First-principles data

orthorhombic Bi2GeO5(100)/orthorhombic La3TaO7(100) interface by r²SCAN+rVV10 -> interfacial dipole 2.52 eV
hexagonal InN(0001)A/hexagonal YSF(0001) interface by r²SCAN+rVV10 -> interfacial dipole -0.95 eV
cubic CuI(110)/cuprite Cu2O(110) interface by r²SCAN+rVV10 -> interfacial dipole 0.82 eV
cubic ThN(100)/cubic Cu3NbSe4(100) interface by r²SCAN+rVV10 -> interfacial dipole -1.84 eV
cubic LaTe(100)/SiO2(001) (P41212) interface by r²SCAN+rVV10 -> interfacial dipole -0.44 eV
cubic C(100)/tetragonal Cu2ZnGeSe4(001) interface by r²SCAN+rVV10 -> interfacial dipole 0.26 eV
tetragonal NbP(001)/monoclinic Zn3Mo2O9(001) interface by r²SCAN+rVV10 -> interfacial dipole 0.11 eV
monoclinic Al2O3(100)/zircon-type NbBO4(110) interface by r²SCAN+rVV10 -> interfacial dipole -0.26 eV